Computed values

TiV₆Fe₂ (C2/m)
functional: r2SCAN
principal EFG component Vzz at the Ti site: -0.52 ×10²¹ V/m²
EFG asymmetry (Ti): 0.98
magnitude of the Ti quadrupole coupling constant: 3.11 MHz
frequency of the uppermost Ti NQR line: 0.598 MHz
principal EFG component Vzz at the Fe site: 2.25 ×10²¹ V/m²
EFG asymmetry (Fe): 0.40

CaCrO(PO₄) (C2/c)
functional: r²SCAN+U
principal EFG component Vzz at the Ca site: -6.18 ×10²¹ V/m²
EFG asymmetry (Ca): 0.94
magnitude of the Ca quadrupole coupling constant: 6.09 MHz
frequency of the uppermost Ca NQR line: 1.18 MHz
principal EFG component Vzz at the Cr site: -16.3 ×10²¹ V/m²
EFG asymmetry (Cr): 0.03

La₄Bi₂AsS (Imma)
functional: r²SCAN+rVV10
principal EFG component Vzz at the As site: 1.66 ×10²¹ V/m²
EFG asymmetry (As): 0.31
magnitude of the As quadrupole coupling constant: 12.5 MHz
frequency of the uppermost As NQR line: 6.36 MHz
principal EFG component Vzz at the S site: 1.10 ×10²¹ V/m²
EFG asymmetry (S): 0.04

V₄AlC₂S (P6̄m2)
functional: r2SCAN
principal EFG component Vzz at the S site: 2.07 ×10²¹ V/m²
EFG asymmetry (S): 0.00
magnitude of the S quadrupole coupling constant: 3.48 MHz
frequency of the uppermost S NQR line: 1.74 MHz